A neutral Si vacancy in Fe6GeSi in P4/mmm (32-atom cell, from the pure elements) was studied in N12 (remark: doubtful: it includes the strain energy of another functional's geometry), where its defect formation enthalpy ΔHf equals 3.80 eV.

Sb-site S (S_Sb) (site 2 of 2) in trizinc diantimonide (Zn3Sb2) in No. 2 (sublattice concentration 1/12) was studied in vdW-DF3-opt1 (remark: doubtful: it includes the strain energy of another functional's geometry), where its energy of substitution equals -0.70 eV.